* amorphous In-Ga-Zn-O (In:Ga:Zn = 5:1:3), O atom (neighbours In at 2.13 Å (which has 6 O), In at 2.25 Å (5 O), In at 2.28 Å (6 O), In at 2.30 Å (6 O)), pristine, quenched model 2, 1 eV broadening, energies calibrated against the measured ZnO peak: LAK with a full core hole on r²SCAN geometries (remark: such values missed their lab check; a learned potential made the glass) leading-edge position of the O K-edge XAS at σ_abs = 0.25 Mb 531.11 eV, O K-edge XAS centroid (528–548 eV) 538.37 eV, E_peak (O K-edge XAS, peak 1 of 4) 532.9 eV, energy position of oxygen K-edge XANES peak 2 of 4 537.1 eV, O K-edge photoabsorption peak location (no. 3 of 4) 539.3 eV, O K-edge XAS peak position (4th of 4 peaks) 545.2 eV
* low-density non-crystalline InGaZnO4 (mass density 5.53 g/cm³), O atom (of a hydroxyl; neighbours In at 2.09 Å (which has 5 O), In at 2.14 Å (6 O), In at 2.52 Å (7 O); H at 0.996 Å; 1.0 Å from the defect) at interstitial H (charge +1; as a hydroxyl; nearest metals Zn at 2.5 Å, In at 2.6 Å, In at 2.6 Å, In at 2.7 Å and Ga at 2.9 Å), smeared by 1 eV, energy axis anchored to the peak position measured for ZnO: LAK with a full core hole on r²SCAN geometries (remark: such values missed their lab check; a learned potential made the glass) leading-edge position of the O K-edge XAS at σ_abs = 0.25 Mb 532.88 eV, O K-edge XAS centroid (528–548 eV) 539.65 eV, E_peak (O K-edge XAS, peak 1 of 2) 534.1 eV, energy position of oxygen K-edge XANES peak 2 of 2 539.9 eV
* amorphous In-Ga-Zn oxide (In:Ga:Zn = 2:1:1), O atom (neighbours In at 2.05 Å (which has 4 O), Zn at 2.10 Å (5 O), In at 2.24 Å (6 O), In at 2.29 Å (6 O)), defect-free, quenched sample 3, 1 eV broadening, energy scale calibrated to ZnO's measured peak: LAK with a full core hole on r²SCAN geometries (remark: such values missed their lab check; a learned potential made the glass) leading-edge position of the O K-edge XAS at σ_abs = 0.25 Mb 531.24 eV, O K-edge XAS centroid (528–548 eV) 538.16 eV, E_peak (O K-edge XAS, peak 1 of 3) 532.9 eV, energy position of oxygen K-edge XANES peak 2 of 3 538.0 eV, O K-edge photoabsorption peak location (no. 3 of 3) 539.5 eV
* amorphous In-Ga-Zn-O (In:Ga:Zn = 5:1:6), O atom (neighbours Zn at 1.96 Å (which has 5 O), Zn at 2.05 Å (4 O), In at 2.16 Å (6 O), In at 2.24 Å (5 O)), pristine, quenched model 1, 1 eV broadening, energies calibrated against the measured ZnO peak: LAK with a full core hole on r²SCAN geometries (remark: such values missed their lab check; a learned potential made the glass) leading-edge position of the O K-edge XAS at σ_abs = 0.25 Mb 531.40 eV, O K-edge XAS centroid (528–548 eV) 538.51 eV, E_peak (O K-edge XAS, peak 1 of 3) 534.0 eV, energy position of oxygen K-edge XANES peak 2 of 3 538.4 eV, O K-edge photoabsorption peak location (no. 3 of 3) 545.9 eV
* amorphous In-Ga-Zn-O (In:Ga:Zn = 2:1:2), O atom (neighbours Ga at 1.85 Å (which has 4 O), Ga at 1.87 Å (4 O), Zn at 2.09 Å (3 O); 3.16 Å from the defect) at an O vacancy (charge 0; the missing O was bonded to 1 In, 1 Ga and 2 Zn; nearest metals Zn at 1.6 Å, Ga at 1.8 Å, Zn at 1.8 Å, In at 2.9 Å and Zn at 3.4 Å), smeared by 1 eV, energy axis anchored to the peak position measured for ZnO: r²SCAN with a full core hole (remark: such values missed their lab check; a learned potential made the glass) leading-edge position of the O K-edge XAS at σ_abs = 0.25 Mb 532.45 eV, O K-edge XAS centroid (528–548 eV) 538.43 eV, E_peak (O K-edge XAS, peak 1 of 4) 534.1 eV, energy position of oxygen K-edge XANES peak 2 of 4 536.6 eV, O K-edge photoabsorption peak location (no. 3 of 4) 538.5 eV, O K-edge XAS peak position (4th of 4 peaks) 543.8 eV
* amorphous In-Ga-Zn-O (In:Ga:Zn = 4:2:3), mean spectrum of 32 random O atoms, no defects, spectrum broadened by 1 eV and calibrated in energy to the experimental ZnO peak: r²SCAN with half a core hole (remark: such values missed their lab check; a learned potential made the glass) leading-edge position of the O K-edge XAS at σ_abs = 0.25 Mb 531.64 eV, O K-edge XAS centroid (528–548 eV) 538.77 eV, O K-edge absorption peak energy (single peak) 538.2 eV
* amorphous In-Ga-Zn-O (In:Ga:Zn = 3:1:1), mean spectrum of 8 random O atoms, pristine, quenched model 4, 1 eV broadening, energies calibrated against the measured ZnO peak: r²SCAN with half a core hole (remark: such values missed their lab check; a learned potential made the glass) leading-edge position of the O K-edge XAS at σ_abs = 0.25 Mb 531.61 eV, O K-edge XAS centroid (528–548 eV) 538.64 eV, E_peak (O K-edge XAS, peak 1 of 2) 533.9 eV, energy position of oxygen K-edge XANES peak 2 of 2 537.6 eV
* amorphous In-Ga-Zn oxide (In:Ga:Zn = 1:3:6), O atom (neighbours Ga at 1.87 Å (which has 4 O), Zn at 1.92 Å (3 O), Zn at 1.95 Å (4 O), Zn at 2.14 Å (4 O)), defect-free, quenched sample 2, 1 eV broadening, energy scale calibrated to ZnO's measured peak: LAK with a full core hole on r²SCAN geometries (remark: such values missed their lab check; a learned potential made the glass) leading-edge position of the O K-edge XAS at σ_abs = 0.25 Mb 532.62 eV, O K-edge XAS centroid (528–548 eV) 538.99 eV, E_peak (O K-edge XAS, peak 1 of 2) 534.7 eV, energy position of oxygen K-edge XANES peak 2 of 2 546.2 eV
* amorphous Ga2O3, O atom (of a hydroxyl; neighbours Ga at 1.86 Å (which has 4 O), Ga at 1.96 Å (5 O); H at 0.994 Å; 0.99 Å from the defect) at interstitial H (charge +1; as a hydroxyl; nearest metals Ga at 2.4 Å, Ga at 2.5 Å, Ga at 2.6 Å, Ga at 2.7 Å and Ga at 3.2 Å), 1 eV broadening, energy scale calibrated to ZnO's measured peak: LAK with a full core hole on r²SCAN geometries (remark: such values missed their lab check; a learned potential made the glass) leading-edge position of the O K-edge XAS at σ_abs = 0.25 Mb 534.32 eV, O K-edge XAS centroid (528–548 eV) 539.72 eV, E_peak (O K-edge XAS, peak 1 of 2) 536.1 eV, energy position of oxygen K-edge XANES peak 2 of 2 539.1 eV
* a-InZnO (In:Zn = 1:3), O atom (neighbours Zn at 1.95 Å (which has 3 O), Zn at 1.98 Å (4 O), In at 2.09 Å (5 O), In at 2.13 Å (6 O); 2.78 Å from the defect) at an O vacancy (charge 0; the missing O was bonded to 2 In and 2 Zn; nearest metals Zn at 1.6 Å, In at 2.0 Å, Zn at 2.2 Å, In at 2.6 Å and Zn at 2.7 Å), smeared by 1 eV, energy axis anchored to the peak position measured for ZnO: r²SCAN with half a core hole (remark: such values missed their lab check; a learned potential made the glass; it may ionize in a larger cell) leading-edge position of the O K-edge XAS at σ_abs = 0.25 Mb 531.39 eV, O K-edge XAS centroid (528–548 eV) 538.97 eV, E_peak (O K-edge XAS, peak 1 of 2) 535.5 eV, energy position of oxygen K-edge XANES peak 2 of 2 537.9 eV
* a-InGaO (In:Ga = 3:1), O atom (neighbours In at 2.13 Å (which has 5 O), In at 2.16 Å (6 O), In at 2.22 Å (5 O), In at 2.31 Å (6 O)), pristine, quenched model 3, 1 eV broadening, energies calibrated against the measured ZnO peak: LAK with a full core hole on r²SCAN geometries (remark: such values missed their lab check; a learned potential made the glass) leading-edge position of the O K-edge XAS at σ_abs = 0.25 Mb 531.65 eV, O K-edge XAS centroid (528–548 eV) 538.16 eV, E_peak (O K-edge XAS, peak 1 of 3) 533.2 eV, energy position of oxygen K-edge XANES peak 2 of 3 539.1 eV, O K-edge photoabsorption peak location (no. 3 of 3) 546.2 eV
* amorphous In-Ga-Zn oxide (In:Ga:Zn = 10:1:1), O atom (neighbours In at 2.06 Å (which has 5 O), In at 2.08 Å (6 O), In at 2.18 Å (5 O)), defect-free, quenched sample 3, 1 eV broadening, energy scale calibrated to ZnO's measured peak: LAK with a full core hole on r²SCAN geometries (remark: such values missed their lab check; a learned potential made the glass) leading-edge position of the O K-edge XAS at σ_abs = 0.25 Mb 531.12 eV, O K-edge XAS centroid (528–548 eV) 538.19 eV, E_peak (O K-edge XAS, peak 1 of 4) 533.0 eV, energy position of oxygen K-edge XANES peak 2 of 4 535.9 eV, O K-edge photoabsorption peak location (no. 3 of 4) 542.3 eV, O K-edge XAS peak position (4th of 4 peaks) 544.7 eV
* amorphous In-Ga-Zn-O (In:Ga:Zn = 1:3:2), O atom (neighbours Ga at 1.91 Å (which has 4 O), Ga at 1.95 Å (4 O), Zn at 2.01 Å (4 O), In at 2.29 Å (5 O); 2.62 Å from the defect) at an O vacancy (charge 0; the missing O was bonded to 2 In, 1 Ga and 1 Zn; nearest metals In at 1.4 Å, Ga at 1.6 Å, In at 2.5 Å, Zn at 2.6 Å and Ga at 3.7 Å), smeared by 1 eV, energy axis anchored to the peak position measured for ZnO: r²SCAN with a full core hole (remark: such values missed their lab check; a learned potential made the glass) leading-edge position of the O K-edge XAS at σ_abs = 0.25 Mb 532.49 eV, O K-edge XAS centroid (528–548 eV) 538.63 eV, E_peak (O K-edge XAS, peak 1 of 2) 534.8 eV, energy position of oxygen K-edge XANES peak 2 of 2 537.4 eV
* a-InGaO (In:Ga = 1:1), O atom (neighbours Ga at 1.81 Å (which has 4 O), Ga at 1.83 Å (4 O), In at 2.19 Å (6 O); 1.63 Å from the defect) at an O vacancy (charge +2; the missing O was bonded to 1 In and 3 Ga; nearest metals In at 2.0 Å, Ga at 2.3 Å, Ga at 2.5 Å, Ga at 2.6 Å and Ga at 2.9 Å), smeared by 1 eV, energy axis anchored to the peak position measured for ZnO: LAK with a full core hole on r²SCAN geometries (remark: such values missed their lab check; a learned potential made the glass) leading-edge position of the O K-edge XAS at σ_abs = 0.25 Mb 532.16 eV, O K-edge XAS centroid (528–548 eV) 539.22 eV, E_peak (O K-edge XAS, peak 1 of 6) 533.7 eV, energy position of oxygen K-edge XANES peak 2 of 6 535.1 eV, O K-edge photoabsorption peak location (no. 3 of 6) 537.0 eV, O K-edge XAS peak position (4th of 6 peaks) 541.4 eV
* amorphous In-Ga-Zn-O (In:Ga:Zn = 1:1:4), O atom (neighbours Ga at 1.89 Å (which has 4 O), Zn at 1.91 Å (4 O), In at 2.13 Å (5 O); 2.3 Å from the defect) at an O vacancy (charge +2; the missing O was bonded to 1 In, 1 Ga and 1 Zn; nearest metals In at 2.3 Å, Zn at 2.5 Å, Ga at 2.7 Å, In at 3.4 Å and In at 3.5 Å), smeared by 1 eV, energy axis anchored to the peak position measured for ZnO: r²SCAN with a full core hole (remark: such values missed their lab check; a learned potential made the glass) leading-edge position of the O K-edge XAS at σ_abs = 0.25 Mb 531.63 eV, O K-edge XAS centroid (528–548 eV) 538.62 eV, E_peak (O K-edge XAS, peak 1 of 3) 534.3 eV, energy position of oxygen K-edge XANES peak 2 of 3 536.6 eV, O K-edge photoabsorption peak location (no. 3 of 3) 544.6 eV
* amorphous In-Ga-Zn-O (In:Ga:Zn = 4:1:1), O atom (neighbours Zn at 2.00 Å (which has 4 O), In at 2.11 Å (5 O), In at 2.36 Å (5 O), In at 2.41 Å (5 O)), pristine, quenched model 3, 1 eV broadening, energies calibrated against the measured ZnO peak: r²SCAN with a full core hole (remark: such values missed their lab check; a learned potential made the glass) leading-edge position of the O K-edge XAS at σ_abs = 0.25 Mb 531.37 eV, O K-edge XAS centroid (528–548 eV) 538.07 eV, E_peak (O K-edge XAS, peak 1 of 2) 533.3 eV, energy position of oxygen K-edge XANES peak 2 of 2 538.0 eV